{"formula": "Sr2Ti2Sb2OF2", "sg": "I4/mmm", "case": "+1.5% biaxial strain in the (001) plane", "xc": "r2SCAN", "density of states within about 0.2 eV of the Fermi level [states/eV per atom]": 0.404, "energy relative to the unstrained cell [meV/atom]": 4.262, "mean in-plane stress, positive in tension [GPa]": 2.349}
{"formula": "Mo3Ti4", "sg": "C2/m, #12", "case": "+3% biaxial strain in the (100) plane", "xc": "HSE06", "remark": "doubtful: the average over energy may be far from the value at the Fermi level itself, and can even change the other way", "density of states within about 0.2 eV of the Fermi level [states/eV per atom]": 0.874}
{"formula": "NiBa4", "sg": "Pm-3m, #221", "xc": "HSE06", "density of states within about 0.2 eV of the Fermi level [states/eV per atom]": 0.740, "shear modulus (Hill average) [GPa]": 8.31, "Young's modulus (Hill average) [GPa]": 20.57, "elastic constant C11 [GPa]": 21.79, "elastic constant C12 [GPa]": 8.66, "elastic constant C44 [GPa]": 9.74}
{"formula": "Ru6Rh", "sg": "R-3m, #166", "xc": "HSE06", "density of states within about 0.2 eV of the Fermi level [states/eV per atom]": 0.798}